DFT results

Calculations on interstitial H near the interface of amorphous Al2O3 on monolayer MoS2 (2.4 Å into the amorphous Al2O3 from interface 1, bonded to 1 O at charge +1, bonded to 1 H at charge -1) with HSE06+D3(BJ) (remark: one site in one model; one charge is only metastable; the defect moves or rebonds away from this site; its depth differs with its charge; this method missed its lab check) yield a (+1/-1) charge transition level above the VBM of monolayer MoS$_{2}$ of 2.81 eV, a (+1/-1) transition level below the conduction band minimum of monolayer MoS$_{2}$ of -0.69 eV, a (+1/-1) charge transition level above the a-Al$_{2}$O$_{3}$ VBM of 3.45 eV and a CTL (+1/-1) depth below the a-Al$_{2}$O$_{3}$ CBM of 1.98 eV.